DFT results

With DFT-r2SCAN, we obtain for MgCu5Zn7 (Imm2) a nearest-neighbour Cu–Cu distance of 2.45 Å, a NN Cu–Zn separation of 2.46 Å and a NN Mg–Zn separation of 2.83 Å.
Calculations on Cu2Sn3 (R-3c) with DFT-r2SCAN yield a nearest-neighbour Cu–Cu distance of 2.50 Å and a NN Cu–Sn separation of 2.60 Å.